Computed values

gamma-magnesium dihydride (#60), neutral magnesium vacancy (V_Mg), in the hydrogen-rich limit, using a cell of 24 atoms | DFT (PBEsol) (remark: doubtful: it includes the strain energy of another functional's geometry) | defect formation enthalpy ΔHf: 1.92 eV